ordered Al0.25Ga0.75P (P-43m, #215)
functional: LDA
AlP–GaP mixing energy (F-43m endmembers as reference): 2.145 meV atom⁻¹